SevenNet-0 (machine-learned potential) predicts that a (001) slab of Rb2SnSrTe4 in I-42m, #121 (d_slab = 15.9 Å) has a γ_surf of 0.27 J/m2.
r2SCAN gives a (10-10) slab of AlMgY in P-62m, #189 (d_slab = 12.6 Å) a mean nearest-neighbour (NN) spacing of 2.934 Å, a z_max − z_min of the slab's atomic positions of 11.50 Å and a smallest interatomic separation of 2.830 Å.
r2SCAN gives Al2La8SSb2Se3 in C2/m, #12 an average distance from Se to its 6 nearest neighbors of 3.122 Å and an average distance from S to its 6 nearest neighbors of 3.071 Å.
DD-r2SCANH gives CaINSr in R3m, #160 a calculated largest energy gap near the Fermi level of 3.755 eV and a calculated energy separation between the highest filled and lowest empty states of 3.755 eV.
HSE06 predicts that a (100) slab of β-Cl3CrRb (d_slab = 12.0 Å) (remark: not the ground state) has an E_vac − E_VBM of 5.09 eV.
SevenNet-0 (machine-learned potential) predicts that Mn4Co8Pb3Sb in Pm-3m has a cell volume per atom of 14.0 A^3/atom.
PBEsol predicts that a neutral Bi vacancy in a sheet of Bi2In3SbTe9 (30-atom cell) (remark: doubtful) has a work function Φ of 4.73 eV.
GAM predicts that V16ON in Cmmm has a formation enthalpy of -0.28 eV atom⁻¹.
HSE06 gives the neutral point defect In_i in AlAs5In6Sb2 in P1, #1 (28-atom simulation cell) a calculated energy separation between the highest filled and lowest empty states of 0.000 eV.
r2SCAN gives the neutral point defect Vac_Ti (site 2 of 2) in HfO8SiTi2 in Imm2, #44 (48-atom simulation cell) (remark: doubtful: the cell's symmetry or starting geometry may have kept it from a lower structure) a maximum spin magnetic moment on a single atom of 0.573 μ_B.
HSE06 predicts that NaLiSeO4 in I-4 has a cell volume per atom of 15.0 A^3/atom.
r2SCAN gives the point defect Ge_Al in AlO4V in F-43m, #216 (1 out of 8) a substitution energy E_sub of 5.33 eV.
r2SCAN+SOC gives the (010) surface of TlCdSb in Pnma (9.9 Å film) a calculated Eg^dir of 0.678 eV.
vdW-DF-cx+SOC predicts that a (100) slab of Fe2SnU2 in P4/mbm, #127 (d_slab = 3.6 Å) (remark: doubtful: it includes the strain energy of another functional's geometry) has a γ_surf of 2.13 J/m2.
r2SCAN gives CdCsLiSe2 in I-4m2, #119 a cell volume per atom of 28.8 A^3/atom.
vdW-DF3-opt2 gives a (100) slab of Au3Pd2Sn2 in C2/m, #12 (d_slab = 13.8 Å) (remark: doubtful: it includes the strain energy of another functional's geometry) a γ_surf of 1.10 J/m2.
PBEsol+D3 predicts that the neutral point defect N_P (site 2 of 5) in AlGa5NP5 in Pm, #6 (pure-element reservoirs, 24-atom supercell) (remark: doubtful: it includes the strain energy of another functional's geometry) has an E_f of 0.00 eV.
MS0 gives the neutral point defect Vac_Ni (5-fold site) in Ni2Sb2Sr in P4/nmm, #129 (30-atom simulation cell) a density of states N(E) averaged over approximately EF ± 0.4 eV of 0.537 states/eV per atom.
r2SCAN gives the neutral point defect Vac_Si in GeHfO8Si2 in Immm, #71 (48-atom simulation cell) an average outward displacement of the defect's nearest neighbors of 0.218 Å and a maximum displacement of a host atom from its unrelaxed position of 0.395 Å.
PBEsol gives Y5ZrSb6 in C2/m (remark: without LO-TO splitting) a highest optical phonon frequency at Γ of 187 cm⁻¹.
PBEsol predicts that C2Hf5N4V in P3m1, #156 has a density of states N(E) averaged over approximately EF ± 0.4 eV of 0.328 states/eV per atom.
vdW-DF3-opt1 gives a thin film exposing the (100) face of FNbO3Rb2 (approximately 10 Å thick) an EA of 3.42 eV.
PBEsol predicts that a (010) slab of NbTa4Ti2 in P-1, #2 (d_slab = 18.3 Å) has a γ_surf of 2.58 J/m2.
rMS-RPBEl gives Ag substituting for Rh in MgFeRhPt in F-43m (1 in 8) a density of states N(E) averaged over approximately EF ± 0.4 eV of 0.670 states/eV per atom, a spin polarisation of the electronic states near the Fermi level of -61.80 % and a maximum spin magnetic moment on a single atom of 3.367 μ_B.
r2SCAN predicts that the point defect Zr_Ta (site 1 of 3) in C2MoTa in P3, #143 (1 out of 9) has a cell parameter a of 5.270 Å, a unit-cell parameter c of 5.873 Å, an average bond length at the dopant site (6 nearest neighbors) of 2.259 Å and a relative change in volume per atom of 0.970 %.
PBEsol predicts that L12 MnNi3 has a density of states N(E) averaged over approximately EF ± 0.4 eV of 1.143 states/eV per atom, a spin polarisation of the electronic states near the Fermi level of 17.28 % and a maximum spin magnetic moment on a single atom of 3.038 μ_B. Experiment gives MnNi3 (Pm-3m) an ordered moment of 3.2 μB (for Mn, ordered alloy).
r2SCAN predicts that the neutral point defect Y_i in AgAu3Ga4Y2 in P-4m2, #115 (pure-element reservoirs, 30-atom supercell) (remark: doubtful) has an E_f of 1.83 eV.
HSE06 gives CdHgS2Te8Zn8 in Cm, #8 (remark: doubtful: it includes the strain energy of another functional's geometry) a mixing enthalpy with respect to R3m HgZn4STe4 and R3m CdZn4STe4 of -0.042 meV atom⁻¹.
PBEsol gives a substitutional B impurity at the Zn site in wurtzite ZnS in P6₃mc (1 in every 18 substituted) a calculated largest energy gap near the Fermi level of 2.111 eV and a calculated energy separation between the highest filled and lowest empty states of 0.000 eV. In experiments on undoped ZnS (2H, P63mc), the band gap is 3.91 eV (2 K, gap at Gamma).
PBEsol gives As3Ca4La2O2 in I4/mmm, #139 (remark: doubtful) a density of states N(E) averaged over approximately EF ± 0.4 eV of 0.247 states/eV per atom.
PBEsol+DMFT predicts that the point defect Ga_Si in Mn2Si2Y in I4/mmm, #139 (Ga doping level: 10%) has a long-time d-shell moment in the paramagnet (maximum over sites) of 2.038 μ_B and a highest instantaneous on-site magnetic moment of the d electrons of 2.667 μ_B.
TM predicts that the neutral point defect S_Se (next to 2 Nb and 1 Pd) in Nb2PdS2Se4 in C2/m, #12 (pure-element reservoirs, 27-atom supercell) (remark: doubtful: it includes the strain energy of another functional's geometry) has an E_f of -0.19 eV.